Calculated properties

PBEsol ΔSCF on r2SCAN+rVV10 geometries gives a surface Hf atom (bonded to 6 O, and to O of the adsorbate; 1.3 Å below the adsorbate-free surface's top heavy atom) beside intact adsorbed CO2 on clean monoclinic HfO₂(1̄11) surface (at a coverage of 0.76/nm²) (remark: its lab check passed, but had no case like this; its calibration, in a metal, may not carry over; less sure for a transition metal in a compound) a Hf 4f7/2 binding energy (referenced to the vacuum level of the adsorbate-free surface, calibrated to one measured line) of 21.35 eV.